Calculated properties

Q: What does r2SCAN give for θ-Fe4Al13 (C2/m)?
A: The logarithmic volume derivative of the magnetic moment is 6.38 and the bulk modulus is 127 GPa.

Task: estimate the r2SCAN+U result for FeTiIrO6 (P-31c).
Answer: logarithmic volume derivative of the magnetic moment 0.35 and bulk modulus 190 GPa

Task: estimate the r2SCAN+rVV10 result for Ba4SbS2 (Cmcm).
Answer: logarithmic volume derivative of the magnetic moment 0.15 and bulk modulus 33.0 GPa

Task: estimate the r2SCAN result for MoPd6In (P4/mmm).
Answer: logarithmic volume derivative of the magnetic moment 1.87 and bulk modulus 183 GPa